When an interstitial O atom close to the interface between SiO2 and 4H-SiC(11-20) (0.8 Å into the amorphous SiO2 from interface 1, bonded to 2 Si at charge 0, bonded to 2 Si at charge -2) is calculated with r2SCAN meta-GGA (remark: one site in one model; a metastable level in HSE06; its rebonding leaves an atom further out short of a bond; the defect moves or rebonds away from this site; its depth differs with its charge; the same calculation in HSE06 missed its lab check), the 0/-1 CTL referenced to the 4H-SiC VBM is 1.53 eV.

When an H atom (neighbours Ga at 1.71 Å (which has 3 O), In at 1.87 Å (5 O); nearest O at 2.66 and 2.68 Å) at an O vacancy holding one H (charge +1; as H on metal; the missing O was bonded to 1 In, 1 Ga and 1 Zn; nearest metals Ga at 1.9 Å, In at 2.1 Å, Zn at 2.2 Å, Ga at 3.5 Å and Zn at 3.6 Å) in non-crystalline In–Ga–Zn oxide with [In]:[Ga]:[Zn] = 1:4:1 is calculated with HSE06 on r2SCAN geometries (remark: such values missed their lab check, which had only other elements; a learned potential made the glass), the ²H NMR quadrupolar coupling parameter C_Q is 0.077 MHz and the EFG asymmetry parameter η is 0.15.

We ran HSE06-D3(BJ)//r2SCAN+rVV10 on the reaction O-H* + Si2Cl6 → O-Si(SiCl3)Cl2* + HCl (first ligand exchange; SiCl3 = trichlorosilyl) on hydroxylated wz-ZnO(10-10) surface bearing 3.0 terminal and 3.0 bridging OH plus 3.0 H2O per nm² (1.34 nm² cell) (remark: not checked against measurements; that state lies past the path's highest saddle) and found that its E_ads of the unreacted molecule (negative = bound) is -1.18 eV.

When Al(CH3)2Cl* → Al(CH3)Cl* + CH3* on CO-precovered (6.6 nm⁻²) Al/Co-terminated CoAl(110) (0.91 nm² cell) is calculated with harmonic transition-state theory on optB88-vdW//rev-vdW-DF2 (remark: the same calculation in rev-vdW-DF2 missed its lab check on clean surfaces' barriers; the saddle has no imaginary mode on a rigid slab; the layer rearranges into a higher form than its reference, and a lower one may exist; may be too fast, as any rise to the separated fragments isn't counted), the lg(k_fwd/s⁻¹) at 200 °C is 6.9, the lg(k_fwd/s⁻¹) at 300 °C is 7.7, the lg(k_fwd/s⁻¹) at 400 °C is 8.2 and the common logarithm of the reaction probability per surface collision from the gas phase at 300 °C, layer blocking not included is -0.9.

When a tungsten–vacancy defect pair (W_{Hf}–V_{Hf}) in hafnium zirconate (space group #7) (polar orthorhombic phase, Hf and Zr in alternate (001) planes, charge -3, spin 1/2, about C1 symmetry, nucleus: O with 1 W at 2.07 Å, 2 Zr at 2.16 to 2.35 Å and 1 Hf at 2.29 Å, 2.07 Å from the atom with the most spin) is calculated with r2SCAN on HSE06 geometries (remark: in a test radical the isotropic part was over 25% off the all-electron value), the isotropic ¹⁷O hyperfine constant A_iso is -3.13 MHz and the ¹⁷O dipolar hyperfine coupling T (A∥ = a_iso + 2T) is -4.64 MHz.

We ran r2SCAN with HSE06 band edges + a polaron self-interaction correction on substitutional boron on the scandium site (B_{Sc}) in Al7 N8 Sc1 (space group #8) (an ordered alloy) (remark: such peaks were too low in GaN) and found that its luminescence band maximum for radiative capture of an electron by the defect with charge +1 is 3.02 eV.

We ran rev-vdW-DF2 + harmonic transition-state theory on inward diffusion of S at the Si-terminated C49-TiSi2(021) surface (axes a < c < b, 1.2 S atoms/nm², from its most stable site up to 2.37 Å deep to that 2.37 to 4.73 Å deep) (remark: not checked against measurements; the real surface would probably be partly covered by its own adatoms; a host atom moved far off its site; metastable, as a structure with a displaced host atom lies over 1 eV lower) and found that its rate constant at 200 °C expressed as log₁₀(k/s⁻¹) is -17.7, its rate constant at 300 °C expressed as log₁₀(k/s⁻¹) is -12.4 and its rate constant at 400 °C expressed as log₁₀(k/s⁻¹) is -8.7.

We ran PBEsol on HSE06 geometries on substitutional iridium on the silicon site (Ir_{Si}) in 4H-carborundum (space group #186) (4H polytype, charge 0, spin 1/2, on the hexagonal site of Si, about Cs symmetry, nucleus: Si with 4 C at 1.88 to 1.90 Å, 3.1 Å from the atom with the most spin, mean of 2 alike) and found that its Voronoi spin population of the atom is 0.008 electrons.

We ran ωB97M-V/SMD//B3LYP-D4 on the Si-O bond-breaking step in wet etching of Zr silicate by aqueous OH⁻ (cluster model SiF3-OZr(OH)3) (3 further explicit waters, etchant at 1 mol/L, associative path) (remark: this method missed its lab check; the metal has fewer neighbors than in many solids, so may react far more easily than its film; the metal may hold too few waters; forms with a further bridge, which can be much lower, were left out) and found that its maximum Gibbs energy rise from the reactants or any minimum to a later transition state at 25 °C is 43.9 kJ mol⁻¹ and its log₁₀(k_TST/s⁻¹) per bond (25 °C, [etchant] = 1 M) is 5.1.

We ran rev-vdW-DF2 on r2SCAN+rVV10 geometries on the reaction Ti-O + HCl → Ti-Cl + H-O of one molecule with one Ti-O bond in TiO2 glass (at one 2.03 Å bond picked as typical, with the attacked Ti bonded to 6 O, and the leaving O to 3 Ti at angles of 107° and 118° to the bond) (remark: the same calculation in r2SCAN+rVV10 missed its lab check on reaction energies; a learned potential made the glass; other bonds change too; the search is unsure in glasses with a metal; the molecule splits at another bond first) and found that its reaction energy relative to the gas-phase molecule and the pristine glass (negative = exothermic) is 1.36 eV.

We ran RPBE on r2SCAN geometries on iron diffusion by exchange with a vacancy in dititanium nitride (space group #136) (on Ti's site, paired with a vacancy of Ti, rich limits set by the pure elements or spontaneous vacancies, ignoring other compounds) (remark: the same calculation in r2SCAN missed its lab check; diffusion in real samples may be far faster) and found that its diffusion activation energy at the equilibrium vacancy concentration under Ti-rich conditions is 5.27 eV and its diffusion activation energy at the equilibrium vacancy concentration under N-rich conditions is 3.49 eV.

When an aluminum–nickel defect pair (Al_{Si}–Ni_{i}) in diamond cubic elemental silicon (space group #227) (net spin 1 μB at charge 0 and 0 μB at charge -1) is calculated with DD-r2SCAN, the acceptor ionization energy (0/1−) is 0.63 eV and the (0/1−) thermodynamic transition level below the conduction band edge is 0.52 eV.

We ran r2SCAN meta-GGA on an aluminum–silicon defect pair (Al_{Ge}–Si_{Ge}) in hexagonal germanium oxide (charge -1, C1 symmetry, local vibrational mode: the 7th highest of 11, in a phonon gap) (remark: may lie within the host's longitudinal optical band) and found that its mode kinetic energy fraction on O at 1.64 Å from the defect Si atom (lower value of 2 such neighbors) is 0.05, its squared amplitude of the normalized mass-weighted eigenvector on a nearby Ge atom (smaller value of 2 such atoms) is 0.02 and its inclination to the c axis of the motion of the aluminum atom in the defect is 52 deg.

We ran HSE06-D3(BJ)//r2SCAN+rVV10 on the reaction H2O(g) → OH* + H* (dissociative adsorption; OH goes to the In atom and H to the P atom) at two bonded surface atoms (bare In and bare P) on clean (110) surface of InP (1.47 nm² cell) (remark: its k-points omit Γ, so the gap may be too wide) and found that its calculated pre-reaction bandgap of the thin slab with surface states included is 2.37 eV, its highest occupied level of the slab relative to the vacuum level before the reaction is -5.83 eV, its lowest unoccupied energy level of the starting slab with respect to vacuum is -3.46 eV and its calculated band gap Eg of the thin slab with its surface states in the product-adsorbed configuration is 2.17 eV.

When Na/Nb co-doped BaTiO3 perovskite (4 Na replacing Ba and 4 Nb replacing Ti per 8 f.u.) (one quasi-random cell, stress-free, space group Cc, pseudocubic axes a ≤ b ≤ c) is calculated with PBEsol on r2SCAN+rVV10 geometries (remark: not checked against measurements), the site-averaged aa component of the Ti Born effective charge tensor is 6.64 e, the average Ti Born charge Z* parallel to b is 6.17 e, the average c-axis Born charge of titanium is 6.17 e, the site-averaged aa component of the Nb Born effective charge tensor is 8.22 e, the average Nb Born charge Z* parallel to b is 7.83 e and the average c-axis Born charge of niobium is 7.83 e.

When substitutional platinum on the zirconium site (Pt_{Zr}) in m-zirconium oxide (net spin 0 μB at charge 0 and 1 μB at charge -1) is calculated with HISS (remark: one charge is never the lowest (negative U); the host also self-traps holes; such values missed their lab check), the Eem^vert (h⁺ capture, initial q = -1) is 2.15 eV and the vertical absorption energy for exciting a valence band electron to the defect at charge 0 is 5.42 eV.

When the reaction Rh(Cp)* → Rh(cyclo[CCHCHCHCH])* + H* on Si-terminated MnP-type RhSi(011) (axes b < a < c) precovered with 15.2 Si per nm² (1.58 nm² cell) is calculated with harmonic transition-state theory on RPBE//rev-vdW-DF2 (remark: the surface itself rearranges; an adsorbed state may be short-lived), the 300 °C reverse rate constant per site at unit coverages, log10(k/s⁻¹) is -3.4.

When randomly placed Cu atoms on Ni sites in nickel monosilicide (space group #62) (3.1 per 100 lattice sites, or 6% of the Ni sites, atoms at rest, averaged over directions) is calculated with PBEsol + Kubo-Greenwood (remark: the extrapolation to zero broadening is over 20% unsure; may be somewhat high, as the method gives the perfect crystal a resistivity too), the residual electrical resistivity is 5.6 μΩ cm and the residual resistivity per unit defect concentration is 1.8 μΩ cm per % of sites.

We ran r2SCAN meta-GGA on an In atom (bonded to 5 O and 1 H; to 6 O without the defect; 1.96 Å from the defect) at interstitial H (charge -1; as H on metal; nearest metals In at 1.8 Å, In at 2.0 Å, Ga at 2.8 Å, Ga at 2.8 Å and In at 3.2 Å) in amorphous oxide of In and Ga in the atomic ratio 1:5 (remark: such values missed their lab check, which had only other elements; a learned potential made the glass; usually not the lowest form at this charge; includes a lasting rearrangement of the glass) and found that its indium-115 quadrupolar coupling C_Q is 263 MHz and its EFG asymmetry parameter η is 0.28.

We ran LDA + Kubo-Greenwood on PBEsol geometries on randomly placed interstitial F atoms in copper dialuminide (space group #140) (6.2 per 100 lattice sites, atoms at rest, averaged over directions) (remark: not checked against measurements) and found that its residual electrical resistivity is 20.0 μΩ cm and its residual resistivity per unit defect concentration is 3.2 μΩ cm per % of sites.

We ran LC-ωPBE-D3(BJ)/SMD//B3LYP-D4 on the cleavage of the Si–O bond in Si(OH)3-OSi(CH3)3 (a model cluster for a silylated oxide or low-k dielectric) by aqueous HF2⁻ (3 further explicit waters, etchant at 1 mol/L, associative path) (remark: this method missed its lab check; the change with temperature is unreliable) and found that its log₁₀(k_TST/s⁻¹) per bond (80 °C, [etchant] = 1 M) is -1.8.

When one H2O molecule in ZnSnO3 glass (at one cell's lowest site, centred 2.42 Å from the nearest atom of the undisturbed glass, closest contact H to O 1.71 Å, at rest) is calculated with r2SCAN+rVV10 (remark: a learned potential made the glass; for the intact gas, which may also react with the glass; the energy may include a settling of the glass; a lower site may be missing), the net molecular charge (Bader) is -0.02 e, the internuclear distance of the longest bond in the molecule is 0.995 angstrom, the largest atomic displacement u_max (glass atoms only) is 0.49 angstrom and the glass-network distortion energy ΔE_dist is 0.50 eV.

We ran HISS on substitutional carbon on the oxygen site (C_{O}) in A-type lanthanum(III) oxide (net spin 0 μB at charge +4 and 1 μB at charge +3, in a metastable form at charge +4) (remark: one charge is never the lowest (negative U); such values missed their lab check) and found that its Franck–Condon energy EFC in final charge state +4, from the ground-state geometry of initial charge state +3 is 1.43 eV, its HR factor, q = +4, starting at the q = +3 geometry is 42, its energy of the effective phonon mode at charge +4, 1D configuration coordinate for the +4/+3 transition is 30 meV, its Franck–Condon energy EFC in final charge state +3, from the ground-state geometry of initial charge state +4 is 1.37 eV, its HR factor, q = +3, starting at the q = +4 geometry is 42 and its energy of the effective phonon mode at charge +3, 1D configuration coordinate for the +4/+3 transition is 28 meV.

When the product adduct in the gas-phase ligand-exchange reaction of PtF6 with SiH2Cl2 to give PtClF5 and SiH2ClF (triplet) is calculated with ωB97X-D3(BJ), the r(Si–F) for the bond made in the reaction is 1.59 angstrom and the Si-F Mayer bond order (bond formed by the reaction) is 1.21.